Formula  Space group  System  Functional  Tensile surface stress averaged over directions [N/m]
RuSn2  I4/mcm  (101) surface, ending in Sn over Ru  DFT-r2SCAN  1.6